Computed values

MACE-MPA-0 (machine-learned potential) run on intermetallic MoPtNi₂ (space group I4̄m2, no. 119) finished: atomic volume = 13.2 Å³ per atom
HSE06 run on gadolinium scandium oxide (Gd₃ScO) (space group Pm3̄m, no. 221), -2.4% biaxial strain in the (001) plane (remark: not the ground state) finished: atomic volume = 24.2 Å³ per atom